Simulation summary

crystal  space group  case  functional  remark  result
monoclinic HfO2(001) hydroxylated to 7.6 bridged OH groups/nm²  -  surface O atom (bonded to 2 Hf, and to Hf of the adsorbate; 0.1 Å below the adsorbate-free surface's top heavy atom; O-Hf 2.14 to 2.15 Å, O-adsorbate Hf 1.98 Å) beside the adsorbed product of the step O-H* + O-Hf(NEtMe)3* → (O)2Hf(NEtMe)2* + HNEtMe (earlier: Hf(NEtMe)4 binds at O-H and loses NEtMe as HNEtMe), 0.95 nm⁻² coverage  r2SCAN on r2SCAN+rVV10 geometries  the product may have lower forms  Q_Bader of O (ground state) -1.30 e; q_Bader(O) with the core hole (hole charge included) -0.79 e
W(CO)6 adsorbed on fluorinated α-Al2O3(0001), with 15.3 bridging F per nm²  -  coverage 0.73 per nm², intact  r2SCAN+rVV10  not checked against measurements  adsorbate binding energy Eb (more negative = stronger binding) -0.40 eV
lone Al adatom on Cl/Si(111) with every first-layer Si atom bearing one Cl  -  -  transition-state theory on HSE06//r2SCAN+rVV10 with r2SCAN+rVV10's prefactor  the same calculation in r2SCAN+rVV10 missed its lab check on barriers; the program warned about an electronic state; may depend on the cell and k-mesh; only a scale, as the barrier is under 3 kT  adatom hop rate per path along the easy diffusion direction at 400 °C 2.3e+11 s⁻¹
H_i defect in amorphous In-Ga-Zn oxide, cation ratio In:Ga:Zn = 2:1:2  -  site average  HISS + transition-state theory with r2SCAN prefactors  a learned potential made the glass; not checked against measurements  order of magnitude (log10) of the per-second rate at which the proton moves to another O by its lowest-barrier hop at 100 °C, charge state +1 2.4; order of magnitude (log10) of the per-second rate at which the proton moves to another O by its lowest-barrier hop at 250 °C, charge state +1 5.5; order of magnitude (log10) of the per-second rate at which the proton moves to another O by its lowest-barrier hop at 400 °C, charge state +1 7.1
SiH3(NMe2) adsorbed on bare C54-TiSi2(001)  -  coverage 0.64 per nm², intact  rev-vdW-DF2  the thin slab distorts; the surface is metastable, as it has a lower form  shortest N(adsorbate)-Ti(surface) bond length 2.22 Å
Sb in place of one Ru atom 4.3 Å below the Al-terminated RuAl(100) surface  -  -  r2SCAN+rVV10 on rescaled rev-vdW-DF2 geometries  the same calculation in rev-vdW-DF2 missed its lab check on pure metals  energy change on replacing one ruthenium atom with antimony drawn from gaseous SbH3 less 3/2 H2, the removed atom going to solid ruthenium 0.14 eV
Rh/1H-WS2 monolayer with one upper-face S monovacancy (one Rh atom, no substrate)  -  -  HSE06+rVV10 on r2SCAN+rVV10 geometries  the same calculation in r2SCAN+rVV10 missed its lab check  E_bind at the most favourable binding site, free-atom reference, positive when bound 4.58 eV; ETS (through-sheet penetration, free atom = 0) 1.35 eV; energy relative to an adatom on the pristine sheet at its deepest site -2.20 eV; saddle-point energy for permeation through the sheet, relative to an adatom on the pristine sheet 3.73 eV
gas-phase electron-impact dissociative ionization CF3NO + e⁻ → NO⁺ + CF3 + 2e⁻  -  parent molecule: trifluoronitrosomethane  B2GP-PLYP-D3(BJ)//ωB97X-D3(BJ)  this method's mean absolute error is over its lab check's limit  Eth (thermochemical, 0 K) 10.85 eV
antipolar orthorhombic (Pbca) HfO2 with Ce on 6.25% of the cation sites, with the dopants filling adjacent cation planes in turn, normal to the polar phase's c axis  -  stress-free, Hf30Ce2O64 cell  DFT (LDA)  -  smallest of the three pseudocubic lattice parameters 4.982 Å; pseudocubic lattice parameter bpc, with apc ≤ bpc ≤ cpc 5.026 Å; long-axis lattice parameter of the pseudocubic cell 5.195 Å
B at the (11-24)[1-100] symmetric tilt grain boundary in hcp Ru  -  interstitial, 3.1 solute atoms per nm²  r2SCAN + Landauer transport  this method missed its lab check on pure metals' clean boundaries; may not be converged  ΔRA relative to the clean boundary -0.054 fΩ m²; resistance-area product 0.689 fΩ m²; mean reflection coefficient for electrons 54.8 %; Landauer conductance per unit cross-sectional area 0.7960 ×10¹⁵ S/m²
gaseous ZnH(NHtBu)  -  name: (tert-butylamido)hydridozinc  ωB97M-V without VV10//ωB97X-D3(BJ)  not checked against measurements  static isotropic electronic polarizability α_iso 12.8 Å³
GaSb  F-43m  Sc on Ga's site at the antiphase boundary on (110), charge 0, relative to its site in the bulk  r2SCAN (VASP)  not checked against measurements  segregation energy at a site with 1 gallium and 3 antimony neighbours, 1.0 Å from the fault centre 0.542 eV; segregation energy at a site with 4 antimony neighbours, 3.3 Å from the fault centre -0.035 eV; segregation energy at a site with 4 antimony neighbours, 5.4 Å from the fault centre -0.004 eV
NbNiB  Cmcm  r2SCAN structure, axes c < a < b  PBEsol + Boltzmann transport with a constant relaxation time  the same calculation in r2SCAN missed its lab check on Hall coefficients for a constant mean free path; the mean Hall coefficient's sign depends on the scattering that is assumed; so anisotropic that a polycrystal's value can lie far from the mean  ordinary RH (B ∥ a, B → 0, 295 K) -0.433 ×10⁻¹⁰ m³/C; ordinary Hall effect (OHE) coefficient in a weak b-axis magnetic field at 295 K (negative for electrons) -1.26 ×10⁻¹⁰ m³/C; low-field ordinary RH (295 K, H ∥ c) -1.43 ×10⁻¹⁰ m³/C; direction-averaged initial slope dρ_H/dB of the ordinary Hall resistivity at 295 K (negative if electron-like) -1.04 ×10⁻¹⁰ m³/C
zircon-type ZrSiO4  -  Zr vacancy defect, charge -4, atom: Si with 4 O at 1.58 to 1.66 Å, 3.0 Å from the defect  PBEsol ΔSCF on r2SCAN geometries  such values missed their lab check; the frozen core may make Si's shifts 10 to 20% too large  Si 2p XPS chemical shift relative to the defect-free host -1.45 eV
bare NiAl(110)  -  reaction aniline → NHPh* + H* (by N-H scission), 0.92 nm² cell  r2SCAN+rVV10  not checked against measurements  reaction energy before product desorption, relative to the separated reactants -0.97 eV
a-SiO2 with 4.1 surface OH sites per nm²  -  etch step (*O)2SiF2 + NH3(g) → (*O)SiF2(NH2) + *OH (NH3 breaking the Si-O back bond; once the site has reacted with 1 HF), Si site with initial bond lengths Si-F 1.57, 1.58 Å and Si-O 1.59, 1.61 Å, breaking the 1.59 Å bond, 1.45 nm² cell  HSE06-D3(BJ)//r2SCAN+rVV10  r2SCAN+rVV10 missed its lab check on barriers; a higher saddle may lie on the way; one patch of a glass that a learned potential made; one site of one small amorphous model; other bonds change too; the saddle covers only part of the step; the surface is metastable, as it has a lower form  forward barrier from the adsorbed state 1.44 eV; relative TS energy (separated reactants = 0) 0.64 eV; Ea (reverse) 0.67 eV
the gas-phase reaction PEt3 + NH3 → PEt2(NH2) + C2H6  -  -  ωB97M-V//PBE0-D3(BJ)  not checked against measurements; the barrier from the reactants' complex may be much higher  apparent enthalpy barrier of the single step at 298 K, relative to infinitely separated reactants 285.9 kJ/mol; ΔG^‡ at 298 K, 1 bar for one step, referenced to isolated reactants 331 kJ/mol; ΔG^‡ at 500 K, 1 bar for one step, referenced to isolated reactants 362 kJ/mol; ΔG^‡ at 700 K, 1 bar for one step, referenced to isolated reactants 391 kJ/mol
cubic RuSi  Pm-3m  free-standing [111] nanowire (d = 0.56 nm), periodic Ru5Si5 cell of 10 atoms, current parallel to the wire, at 300 K  PBEsol on rescaled r2SCAN geometries  not checked against measurements; very sensitive to the Fermi level  ballistic conductance Gb 1.46 G₀; ballistic conductance per unit cross-sectional area 0.462 ×10¹⁵ S/m²; ballistic G/A as a fraction of the bulk value 1.01; conductivity ratio σ/σ_bulk assuming equal, constant relaxation times 0.276; majority-spin ballistic conductance fraction G_maj/(G_maj + G_min) 54 %
the reaction Hf(N(CH3)2)2(NH)* → Hf(N(CH3)2)2* + NH* on Hf/N-terminated HfN(100)  -  -  r2SCAN+rVV10//rev-vdW-DF2  the same calculation in rev-vdW-DF2 missed its lab check; the program warned about an electronic state  activation energy from the adsorbed reactant 2.14 eV
Ti at the Σ5 symmetric tilt grain boundary on the (310) plane with [001] tilt axis in fcc Cu  -  most favorable segregation site, 1 solute per 0.81 nm²  DFT (r2SCAN)  -  r_min(Ti–Cu) measured from the solute 2.65 Å; Bader partial charge of the Ti impurity atom 1.46 e; magnetic moment of the Ti solute (Hirshfeld) 0.41 μB; Voronoi atomic volume of segregated Ti 14.7 Å³
low-density amorphous structure of InGaZnO4 at 5.24 grams per cubic centimetre  -  In atom (bonded to 4 O; to 5 O without the defect; 3.24 Å from the defect) at interstitial H (charge -1; as a hydroxyl; nearest metals Zn at 2.7 Å, In at 2.7 Å, Ga at 3.0 Å, Ga at 3.1 Å and In at 3.2 Å)  DFT (r2SCAN)  not checked against measurements; a learned potential made the glass; metals trap two of the electrons, and in HSE06 such forms are almost never as stable as charge +1; includes a lasting rearrangement of the glass; without the cell's charged background, about 0.2 eV higher per unit of positive charge; with the core hole its sign may differ  initial-state In 1s core-level shift (CLS) from the mean In binding energy in the defect-free film 0.58 eV; initial-state In 1s core-level binding energy shift relative to the same atom in the defect-free structure 0.59 eV
4H-SiC  P63mc  B on Si's site, 4H polytype, charge -1, on the Si site with 4 C at 1.89 to 1.90 Å, atom: Si with 4 C at 1.88 to 1.91 Å, 3.0 Å from the defect  DFT (r2SCAN)  -  QTAIM atomic charge of Si in the ground state 2.71 e; shift in the QTAIM atomic charge of Si from its value in the defect-free crystal -0.02 e
MgAl2O4 spinel  Fd-3m  Mo on Mg's site  DFT (r2SCAN)  -  Mo–O nearest-neighbour bond length for charge +3 1.84 Å; Mo dopant offset from the lattice site at q = +3 0.01 Å; Mo–O nearest-neighbour bond length for charge +2 1.92 Å; Mo dopant offset from the lattice site at q = +2 0.01 Å; Mo–O nearest-neighbour bond length for charge +1 2.00 Å; Mo dopant offset from the lattice site at q = +1 0.01 Å
amorphous Ta2O5  -  reaction Ta-O + H2 → Ta-H + H-O of one molecule with one Ta-O bond, at one 1.92 Å bond picked for a low transition state, with the attacked Ta bonded to 5 O, and the leaving O to 2 Ta at an angle of 132° to the bond, at the transition state  r2SCAN+rVV10  a learned potential made the glass; reducing the cations instead may be far more favourable; the attacked bond doesn't fully break  imaginary frequency ωi of the unstable mode in an otherwise rigid glass 932 cm⁻¹; Ta(attacked)–O(leaving) distance 2.19 Å; Ta···H separation of the attacked centre and the guest molecule's attacking atom 1.89 Å; internuclear distance r between the attacking and transferred H atoms of the molecule 1.02 Å; O(leaving)–H(transferred) distance 1.22 Å
polar orthorhombic ZrO2 doped with 6.25% Al (cation-site basis) with both compensating (1.56%) and uncompensated (1.56%) vacancies on the O sites  -  zero stress, one Zr30Al2O62 SQS supercell, coherent switching, oxygen moving across the cation planes, Pbcm pathway  r2SCAN+rVV10  not checked against measurements  energy barrier for polarization reversal 128.1 meV per formula unit; ΔE between final and initial polarization states, E_final − E_initial, with dopants kept on their original sites 36.0 meV per formula unit; spontaneous polarisation along c, taken as half the switched charge 71.9 μC/cm²
amorphous Ga2O3  -  O atom (bonded to 3 Ga; 3.72 Å from the defect) at an O vacancy (charge 0; the missing O was bonded to 3 Ga; nearest metals Ga at 1.2 Å, Ga at 1.9 Å, Ga at 2.5 Å, Ga at 3.3 Å and Ga at 3.4 Å)  DFT (r2SCAN)  such values missed their lab check; a learned potential made the glass; includes a lasting rearrangement of the glass  ¹⁷O C_Q 3.26 MHz; asymmetry parameter of the nuclear quadrupole interaction 0.07
cubic Pt  Fm-3m  freestanding 0.42-nm-thick (110)-oriented thin film, number of atomic layers N = 3  r2SCAN on rescaled PBEsol geometries  not checked against measurements  energy per atom relative to the bulk crystal at 0 K 0.949 eV per atom; energy relative to bulk, normalised to the nominal surface area (T = 0 K) 2.07 J m-2
hexagonal ZrPtGa  P-62m  cell and coordinates from the r²SCAN meta-GGA  r2SCAN + SOC + Boltzmann transport with a constant mean free path  not checked against measurements  Δρ⊥/ρ0 (orbital, averaged over three axes, Bλ = 100 T·nm) 0.75 %; Δρ⊥/ρ0 (orbital, averaged over three axes, Bλ = 1000 T·nm) 46 %; three-axis-averaged longitudinal orbital magnetoresistance at Bλ = 100 T·nm 0.48 %; three-axis-averaged longitudinal orbital magnetoresistance at Bλ = 1000 T·nm 25 %
hydroxylated anatase-phase TiO2 (001), terminal OH site density 4.7 per nm²  -  reaction O-Ti(NMe2)3* + H2O → O-Ti(NMe2)2(OH)* + HNMe2 (co-reactant's ligand exchange; following O-H* + Ti(NMe2)4 → O-Ti(NMe2)3* + HNMe2; the grafted Ti is bonded to one O of the surface), slab model with a 1.28 nm² lateral cell  r2SCAN+rVV10  not checked against measurements  energy of adsorption before reaction, with negative values for bound states -0.70 eV; reaction energy with both reactants and products at infinite separation -0.44 eV; E_rxn at the most stable site found (separated products vs. separated reactants) -0.69 eV; energy change from separated reactants to products still adsorbed on the surface -0.87 eV; ΔE_des of the gaseous product 0.43 eV
amorphous oxide with a metal composition of In:Ga:Zn = 4:2:3  -  O atom (bonded to 1 Ga and 3 Zn; 3.21 Å from the defect) at interstitial H (charge -1; as H on metal; nearest metals In at 1.9 Å, Ga at 2.0 Å, Ga at 2.1 Å, Ga at 2.8 Å and Zn at 3.4 Å)  DFT (r2SCAN)  not checked against measurements; a learned potential made the glass; usually not the lowest form at this charge; without the cell's charged background, about 0.2 eV higher per unit of positive charge; with the core hole its sign may differ  initial-state O 1s core-level shift (CLS) from the mean O binding energy in the defect-free film 0.48 eV; initial-state O 1s core-level binding energy shift relative to the same atom in the defect-free structure 0.01 eV
amorphous oxide with a metal composition of In:Ga:Zn = 3:2:1  -  O atom (bonded to 2 In, 1 Ga and 1 Zn at 1.89 to 2.41 Å), undefected host, quenched structure no. 2  HSE06 on r2SCAN geometries  such values missed their lab check; a learned potential made the glass  ¹⁷O C_Q -3.80 MHz
t-ZrO2:Al (P42/nmc) with 6.25% Al on the cation sublattice and 1.56% charge-compensating V_O on the O sublattice  -  in-plane cell vectors of the polar phase's (111) plane scaled by 0% biaxial strain, own orientation of lowest energy, one special quasi-random Zr30Al2O63 cell  r2SCAN+rVV10  not checked against measurements  smallest of the three pseudocubic lattice parameters 5.067 Å; pseudocubic lattice parameter bpc, with apc ≤ bpc ≤ cpc 5.075 Å; long-axis lattice parameter of the pseudocubic cell 5.218 Å